We ran r2SCAN molecular dynamics on the recoil ejection of H from the surface of AlN(10-10), with one F on each top Al and one H on each top N (kick along the outward normal to the H atom, which has 1 H-N bond to the surface and lies 0.64 Å below the highest atom, 0.93 nm² cell at 0 K, one trajectory after a recoil of 5.507 eV) and found that its kinetic energy of the hydrogen atom's motion normal to the surface at 1.79 fs into the trajectory is 3.45 eV, its kinetic energy of the hydrogen atom's motion normal to the surface at 4.32 fs into the trajectory is 1.36 eV, its kinetic energy of the hydrogen atom's motion normal to the surface at 8.34 fs into the trajectory is 0.57 eV, its kinetic energy of the hydrogen atom's motion normal to the surface at 14.13 fs into the trajectory is 0.30 eV and its kinetic energy of the hydrogen atom's motion normal to the surface at 21.44 fs into the trajectory is 0.21 eV.